When Sn4SiGe3O16 in Immm is calculated with r2SCAN+rVV10, the hole mass (harmonic mean over directions) is 1.369 m_e and the energy of mixing from SnGeO4 and SnSiO4 in the Cmmm structure is 2.678 meV/atom.
We ran GLLB-SC on SnPbSTe in R3m, no. 160 and found that its hole mass (harmonic mean over directions) is 0.161 m_e.
When a nanosheet of tetradymite (Bi2Te2S) in R-3m, no. 166 (1 ML) is calculated with LDA, the hole mass (harmonic mean over directions) is 0.288 m_e.
We ran PBEsol on ZnSc2O4 spinel and found that its hole mass (harmonic mean over directions) is 0.922 m_e, its shear modulus (Hill average) is 75.98 GPa, its Young's modulus (Hill average) is 197.1 GPa, its elastic constant C11 is 240.2 GPa, its elastic constant C12 is 122.6 GPa and its elastic constant C44 is 90.16 GPa.
We ran PBEsol on Cd4S3Se in P3m1 and found that its hole mass (harmonic mean over directions) is 0.278 m_e.
We ran PBEsol on ScAuGe in F-43m and found that its hole mass (harmonic mean over directions) is 0.242 m_e, its shear modulus (Hill average) is 44.80 GPa, its Young's modulus (Hill average) is 118.2 GPa, its elastic constant C11 is 146.7 GPa, its elastic constant C12 is 89.93 GPa and its elastic constant C44 is 60.84 GPa.
When a sheet of α-MgCl2 in R-3m (1 layer) is calculated with PBEsol+D3, the hole mass (harmonic mean over directions) is 1.185 m_e.
When Ti3HfO8 in Amm2, no. 38 is calculated with PBE+U, the hole mass (harmonic mean over directions) is 1.544 m_e.
We ran PBE+D3(BJ) on a nanosheet of BiSbSeTe2 in R3m, no. 160 (N = 3 layers) (remark: doubtful: the gap is so narrow that the bands may be inverted) and found that its hole mass (harmonic mean over directions) is 0.278 m_e.
When a nanosheet of molybdenum dibromide dioxide (MoO2Br2) in Cc, no. 9 (1 ML) is calculated with rev-vdW-DF2, the hole mass (harmonic mean over directions) is 1.140 m_e.
We ran BLYP on Mg3ZnSi4N8 in P1 and found that its hole mass (harmonic mean over directions) is 1.287 m_e and its energy of mixing from ZnSiN2 and MgSiN2 in the Pna21 structure is -2.187 meV/atom.
We ran r2SCAN on zinc-blende AlP in F-43m and found that its hole mass (harmonic mean over directions) is 0.363 m_e and its highest zone-centre vibration of the computed cell is 440.6 cm⁻¹.
When a sheet of In2SeS in R3m (2 layers) is calculated with r2SCAN+D3(BJ), the hole mass (harmonic mean over directions) is 4.977 m_e.
When antimonselite (antimony(III) selenide) is calculated with PBEsol+D3, the hole mass (harmonic mean over directions) is 0.412 m_e.
When a nanosheet of TiHf2S6 in C2/m, no. 12 (1 ML) is calculated with LDA, the hole mass (harmonic mean over directions) is 0.187 m_e.
We ran LAK on Zn4Li4As3P in P-43m, no. 215 and found that its hole mass (harmonic mean over directions) is 0.228 m_e.
We ran r2SCAN+rVV10 on MoW3Se4Te2S2 in Pm, no. 6 and found that its hole mass (harmonic mean over directions) is 0.883 m_e.
When Ta2LiNaO6 in R3, no. 146 is calculated with PBEsol, the hole mass (harmonic mean over directions) is 2.626 m_e.
We ran PBE on SnHf2GeO8 in Immm, no. 71 and found that its hole mass (harmonic mean over directions) is 1.726 m_e, its shear modulus (Hill average) is 98.76 GPa, its Young's modulus (Hill average) is 253.6 GPa, its highest zone-centre vibration of the computed cell is 759.1 cm⁻¹, its energy of mixing from HfSnO4 and HfGeO4 in the Cmmm structure is 4.354 meV/atom and its Poisson's ratio (Hill average) is 0.284.
When Ga2AlIn3N6 in Cm, no. 8 is calculated with PBE, the hole mass (harmonic mean over directions) is 0.289 m_e.
We ran PBE+D3 on RbCsO6Cl2 in R3m, no. 160 (remark: doubtful: it relaxed to a cell whose proportions differ from the given one's by over 8%) and found that its hole mass (harmonic mean over directions) is 3.402 m_e, its shear modulus (Hill average) is 10.96 GPa, its Young's modulus (Hill average) is 28.24 GPa, its elastic constant C11 is 42.55 GPa, its elastic constant C12 is 15.67 GPa and its elastic constant C13 is 15.53 GPa.
When a nanosheet of Ga2TeSe in R3m, no. 160 (N = 2 layers) is calculated with PBE+D3(BJ), the hole mass (harmonic mean over directions) is 0.206 m_e.
When a nanosheet of Ga8Se5Te3 is calculated with PBEsol+D3(BJ), the hole mass (harmonic mean over directions) is 2.363 m_e.
We ran AM05 on Li18SbAs5 in P-62m, no. 189 and found that its hole mass (harmonic mean over directions) is 0.465 m_e and its energy of mixing from Li3Sb and Li3As in the P63/mmc structure is 6.563 meV/atom.